Computed values

According to r²SCAN, Mg2GaVO6 (R3, No. 146) (absolute temperature 300 K) has a cubic forces at classical thermal displacements percent of harmonic of 15, a four phonon percent of heat carrying phonons scattering of 24 and a tunnelling percent of conductivity of 12.
According to r²SCAN, Cu2InGaS4 (I-4) (at 600 K) has a cubic forces at classical thermal displacements percent of harmonic of 30, a four phonon percent of heat carrying phonons scattering of 25 and a tunnelling percent of conductivity of 6.
At the r²SCAN+rVV10 level, MnGeSe4 (P2/m, No. 10) (absolute temperature 300 K) shows a cubic forces at classical thermal displacements percent of harmonic of 21, a four phonon percent of heat carrying phonons scattering of 6 and a tunnelling percent of conductivity of 1.
At the r²SCAN level, KCaBe2(BO3)2F (P-31c, No. 163) (absolute temperature 300 K) shows a cubic forces at classical thermal displacements percent of harmonic of 13, a four phonon percent of heat carrying phonons scattering of 11 and a tunnelling percent of conductivity of 12.
At the r²SCAN level, GaCrV3Se8 (R3m) (at 300 K) shows a cubic forces at classical thermal displacements percent of harmonic of 18, a four phonon percent of heat carrying phonons scattering of 2 and a tunnelling percent of conductivity of 2.
At the r²SCAN level, RhRuF6 (R-3) (at 600 K) shows a cubic forces at classical thermal displacements percent of harmonic of 24, a four phonon percent of heat carrying phonons scattering of 17 and a tunnelling percent of conductivity of 6.
According to r²SCAN, Nd2HgO4 (C2/m, No. 12) (absolute temperature 300 K) has a cubic forces at classical thermal displacements percent of harmonic of 17, a four phonon percent of heat carrying phonons scattering of 5 and a tunnelling percent of conductivity of 4.
At the r²SCAN+rVV10 level, CdInSbSe (R3m, No. 160) (absolute temperature 600 K) shows a cubic forces at classical thermal displacements percent of harmonic of 30, a four phonon percent of heat carrying phonons scattering of 37 and a tunnelling percent of conductivity of 4.
At the r²SCAN level, HfTiSi2O8 (I-4m2, No. 119) (absolute temperature 600 K) shows a cubic forces at classical thermal displacements percent of harmonic of 17, a four phonon percent of heat carrying phonons scattering of 8 and a tunnelling percent of conductivity of 14.
According to r²SCAN, Ca6Sn2NF (Fm-3m, No. 225) (absolute temperature 300 K) has a cubic forces at classical thermal displacements percent of harmonic of 15, a four phonon percent of heat carrying phonons scattering of 16 and a tunnelling percent of conductivity of 8.
At the r²SCAN+U level, BaMnF5 (P212121, No. 19) (absolute temperature 300 K) shows a cubic forces at classical thermal displacements percent of harmonic of 20, a four phonon percent of heat carrying phonons scattering of 13 and a tunnelling percent of conductivity of 34.
According to r²SCAN, Mo2GaC MAX phase (P63/mmc) (at 300 K) has a cubic forces at classical thermal displacements percent of harmonic of 17, a four phonon percent of heat carrying phonons scattering of 7 and a tunnelling percent of conductivity of 2.
According to r²SCAN+rVV10, KErS2 (R-3m, No. 166) (absolute temperature 300 K) has a cubic forces at classical thermal displacements percent of harmonic of 20, a four phonon percent of heat carrying phonons scattering of 7 and a tunnelling percent of conductivity of 1.
According to r²SCAN, Te2O5 (P21) (at 600 K) has a cubic forces at classical thermal displacements percent of harmonic of 19, a four phonon percent of heat carrying phonons scattering of 16 and a tunnelling percent of conductivity of 12.
According to r²SCAN+U, PrCrTeO6 (P-31c, No. 163) (absolute temperature 300 K) has a cubic forces at classical thermal displacements percent of harmonic of 13, a four phonon percent of heat carrying phonons scattering of 4 and a tunnelling percent of conductivity of 4.
At the r²SCAN level, Li8CeO6 (R-3, No. 148) (absolute temperature 300 K) shows a cubic forces at classical thermal displacements percent of harmonic of 18, a four phonon percent of heat carrying phonons scattering of 11 and a tunnelling percent of conductivity of 26.